Computed values

[PBEsol on HSE06 geometries] elemental silicon-I, hydrogen–zinc complex (H_i–Zn_Si), charge 0, spin 1/2, about C1 symmetry, nucleus: Si with 4 Si at 2.36 to 2.37 Å, 7.77 Å from the atom with the most spin (remark: probably depends on the cell's size; the isotropic part lacks core polarization): isotropic part of the ²⁹Si hyperfine tensor = -5.95 MHz, anisotropic ²⁹Si hyperfine constant b (A∥ = a + 2b) = -2.96 MHz
[DD-RSH-CAM] α-calcium difluoride, carbon in an interstitial position (remark: a lower state may be missing; this method missed its lab check on levels): zero-phonon line for hole capture in charge state +1 = 6.77 eV, reorganization energy for hole capture by the q = +1 defect = 2.96 eV, average phonon energy for hole capture in charge state +1 = 66 meV, lower bound on the Huang–Rhys factor S for hole capture in charge state +1 = 44.9, classical NMP hole-capture barrier (initial charge state +1) = 1.22 eV, luminescence peak if a centre of charge +1 captures a hole radiatively = 3.81 eV